Simulation summary

Ba3HfO5 in P4/mmm; r2SCAN; density 6.89 g/cm³; energy above competing phases 12 meV/atom; cohesive energy 6.23 eV/atom
Cs2LiAlAs2 in P-4m2; HSE06; theoretical least direct gap 1.14 eV; theoretical band gap with spin-orbit coupling 1.02 eV
La6Ce3N10 in R-3m, interstitial He; r2SCAN; binding energy of one added He atom -1.19 eV; volume that one added He atom takes up 2.5 Å³; change of the cell's net moment with one He atom added 0.00 μB
K4W3O10 in I4/mmm; r2SCAN; shear modulus 75 GPa; Young's modulus 189 GPa
Ba3Y2O5Cl2 in I4/mmm; r2SCAN; density 5.05 g/cm³; energy above competing phases -1 meV/atom; cohesive energy 5.92 eV/atom
MgCd2Te3 in Cmc21; r²SCAN+rVV10; bulk modulus 41 GPa
Gd3Lu4ScH8O8 in P-4; HSE06; theoretical band gap 4.20 eV
Zr4Si4As2SeS in Amm2; r2SCAN; elongation of the equilibrium shape 1.11; flatness of the equilibrium shape 2.63; share of the equilibrium shape on its main form of face 53 %; mean surface energy of the equilibrium shape 0.65 J/m²; formation energy of a 5 nm particle -0.826 eV per atom; sphericity of the equilibrium shape 0.78
Ag2CdSiSe3S in Cm; r²SCAN+rVV10; shear modulus 14 GPa; Young's modulus 38 GPa
Mn2Cu2Sn3 in Pnma; r2SCAN; density 7.76 g/cm³; energy above competing phases 84 meV/atom; cohesive energy 3.42 eV/atom; states at Fermi level 0.44 per eV per atom
Y8MgCd3Se16 in P-4m2; r²SCAN+rVV10; formation energy -1.82 eV/atom
TlInWO6 in P321; HSE06; theoretical least direct gap 3.29 eV; density 8.71 g/cm³; energy above competing phases 65 meV/atom